Computed values

| formula | case | method | remark | C_Q(¹⁷O) [MHz] |
|---|---|---|---|---|
| amorphous InGaZnO4 (cooled at 270 K/ps) | O atom (bonded to 1 In, 1 Ga and 1 Zn; to 2 In, 1 Ga and 1 Zn without the defect; 1.85 Å from the defect) at interstitial H (charge -1; as a hydroxyl; nearest metals Zn at 2.3 Å, In at 2.5 Å, In at 2.6 Å, In at 2.7 Å and In at 2.9 Å) | LAK on r²SCAN geometries | such values missed their lab check; a learned potential made the glass; metals trap two of the electrons, and in HSE06 such forms are almost never as stable as charge +1 | 4.13 |